Computed values

Calculations on Ca3MgTe4 (calcium magnesium telluride) (Cmmm) with r2SCAN+rVV10, harmonic yield a softest cell-doubling zone-boundary phonon in r2SCAN (imaginary frequencies given as negative) of 44 1/cm, a r2SCAN wavenumber of the highest optical mode at Γ excluding the non-analytical term of 238 1/cm, a min. optical phonon freq. at Γ (DFT-r2SCAN, neg. if imag.) of 56 1/cm, an average phonon frequency (r2SCAN) of 126 1/cm, a ZPVE (r²SCAN) of 23.4 meV/atom and a high-to-low edge ratio of the lowest-lying vibrational band gap at the r2SCAN level (1 if no gap opens) of 1.

Calculations on La2Ti2SiO9 (C2/m) with HSE06 yield a computed minimum direct band gap of 4.27 eV and a computed band gap including spin-orbit coupling of 4.25 eV.

Calculations on Ti2MoCu intermetallic (P4/mmm) with r²SCAN yield an E_f of -0.13 eV/atom.

Calculations on Ti2CdC MAX phase with PBEsol yield a shear modulus G of 65 GPa and a Young's modulus (Y) of 166 GPa.

Calculations on Cu5Ag4 intermetallic (I4/mmm) with Meep, on r2SCAN yield an extinction ratio of the wire grid at 248 nm of 16.8 dB and a wire grid polarizer transmission (248 nm) of 41 %.

With r2SCAN+rVV10, we obtain for a (100) slab of LaSnO (lanthanum tin oxide) (P4/nmm) a work function φ of 2.57 eV.

With r²SCAN, we obtain for the (100) surface of Ca6HfO8 (Fm-3m) a specific surface energy of 0.84 J/m2.

With r2SCAN+DMFT at 600 K with a fixed double counting, paramagnetic, with an assumed rate for phonons, we obtain for VFe3Si2 (vanadium iron silicide) (C2/m) (double counting: fixed, bands: r2scan, kelvin: 600) (remark: with mostly assumed scattering) a ρ(T = 600 K) calculated within DMFT of 237 μΩ cm.